{"compound": "hexagonal SrCO3", "space_group": "P-62m", "method": "r2SCAN", "formation energy [eV atom⁻¹]": -2.07, "expt.": "SrCO3 (Pnma): formation enthalpy -1218.4 kJ/mol (298 K)"}